- fourth intermediate in the aqueous cleavage of the Si-O bond of SiF3-OSiH3 (a cluster model of SiO2) by H3PO4, 4 further explicit waters, etchant at 1 mol/L, associative path; at this point: adduct: B3LYP-D4/C-PCM Si–O_LG distance (LG: leaving group) 1.910 Å
- hydroxylated m-HfO₂(-111) (2.3 terminal OH nm⁻², 2.3 bridging OH nm⁻²), reaction O-H* + O-Mg(C5H5)* → (O)2Mg* + CpH (later ligand exchange; following O-H* + MgCp2 → O-Mg(C5H5)* + CpH; the grafted Mg is bonded to two O and one OH of the surface), cell area 1.31 nm²: r2SCAN+rVV10 transition-state Hirshfeld charge of the reacting oxygen atom -0.46 e, transition-state Hirshfeld charge of the reacting hydrogen atom 0.05 e, transition-state Hirshfeld charge of the reacting magnesium atom 0.44 e, top of the slab's occupied states referenced to vacuum after the step once any gaseous product has left -5.78 eV, vacuum-referenced LUMO level of the slab after the step and desorption of any gaseous product -1.61 eV
- bcc Mo Σ7(321)[-111] symmetric tilt GB with Sn solute, 1.08 solutes per nm² of boundary: DFT-r2SCAN (remark: this method missed its lab check) E_seg at the most stable site (reference: most stable site in bulk Mo, negative = bound) -0.88 eV
- amorphous 1:2:1 indium-gallium-zinc oxide, O atom (bonded to 1 In and 2 Ga; 3.16 Å from the defect) at interstitial H (charge -1; as a hydroxyl; nearest metals Zn at 2.3 Å, Zn at 2.4 Å, Ga at 2.6 Å, Zn at 2.8 Å and Ga at 3.1 Å): DFT-r2SCAN (remark: not checked against measurements; a learned potential made the glass; metals trap two of the electrons, and in HSE06 such forms are almost never as stable as charge +1; without the cell's charged background, about 0.2 eV higher per unit of positive charge; with the core hole its sign may differ) ΔEB(O 1s, initial state) with respect to the pristine-film O average 0.08 eV, initial-state oxygen 1s core-electron binding energy minus that of the same atom without the defect 0.02 eV